DFT results

- Al4Ni (No. 87), -1.2% biaxial strain parallel to (001): EAM (force field) E(ε) − E(0) 1.442 meV/atom, mean in-plane stress σ∥ (positive = tensile) -1.466 GPa
- ZnTe (No. 186), +1% biaxial strain parallel to (0001): GGA-PBEsol E(ε) − E(0) 1.487 meV/atom, mean in-plane stress σ∥ (positive = tensile) 1.038 GPa
- D019 Co3W, -1.2% biaxial strain parallel to (0001): HSE06 hybrid DFT (remark: doubtful) E(ε) − E(0) 6.569 meV/atom, mean in-plane stress σ∥ (positive = tensile) -8.123 GPa
- tetrataenite (FeNi), [001]–[110] shear strain: +2.25%: EAM (force field) E(ε) − E(0) 5.398 meV/atom, σ_shear 7.431 GPa
- Ga2Sc3Na3N6 (No. 174), +0.8% biaxial strain parallel to (0001): r2SCAN meta-GGA E(ε) − E(0) 0.796 meV/atom, mean in-plane stress σ∥ (positive = tensile) 1.293 GPa
- PtNiTa (No. 12), +1% biaxial strain parallel to (001): CHGNet 0.3.0 (machine-learned potential) E(ε) − E(0) 1.148 meV/atom, mean in-plane stress σ∥ (positive = tensile) 1.206 GPa
- Co8W2NbTa (No. 156), -1.5% uniaxial deformation along [1-100]: PET-OMat-S (machine-learned potential) E(ε) − E(0) 2.719 meV/atom, uniaxial stress (tension positive) -4.786 GPa
- dhcp Al, +2.25% (0001) biaxial strain, out-of-plane dimension fixed: PET-MAD-S 1.6 (machine-learned potential) E(ε) − E(0) 9.791 meV/atom, mean in-plane stress σ∥ (positive = tensile) 4.117 GPa
- Sn2MgSrSe4 (No. 65), +3% biaxial strain parallel to (100): DFT-LDA E(ε) − E(0) 14.28 meV/atom, mean in-plane stress σ∥ (positive = tensile) 2.805 GPa
- AlGaCo2Ir2Hf2 (No. 115), -0.8% biaxial strain parallel to (001): MACE-MPA-0 (machine-learned potential) E(ε) − E(0) 0.580 meV/atom, mean in-plane stress σ∥ (positive = tensile) -0.729 GPa
- InHgAsSe (No. 160), [1-100]–[11-20] shear strain: +1.12%: GGA-PBEsol E(ε) − E(0) 0.234 meV/atom, σ_shear 0.251 GPa
- cubic SrSnO3 (Pm-3m), +3% biaxial strain in the (111) plane, other dimensions held: r2SCAN meta-GGA E(ε) − E(0) 26.50 meV/atom, mean in-plane stress σ∥ (positive = tensile) 10.24 GPa
- Hg6ZnCd5Se4Te8 (Fmm2), +2.4% shear strain between [100] and [010]: Stillinger-Weber (force field) E(ε) − E(0) 0.864 meV/atom, σ_shear 0.368 GPa
- Y2Se3 (P-3m1), +1.5% shear strain between [1-100] and [0001]: CHGNet 0.3.0 (machine-learned potential) E(ε) − E(0) 0.368 meV/atom, σ_shear 0.296 GPa
- TaCo (Pm-3m), -2% biaxial strain in the (001) plane: EAM (force field) (remark: not the ground state) E(ε) − E(0) -2.580 meV/atom, mean in-plane stress σ∥ (positive = tensile) 1.396 GPa
- ordered Ga0.75Al0.25N (No. 156), +1.6% uniaxial deformation along [0001]: GFN1-xTB (tight binding) E(ε) − E(0) 1.779 meV/atom, uniaxial stress (tension positive) 2.737 GPa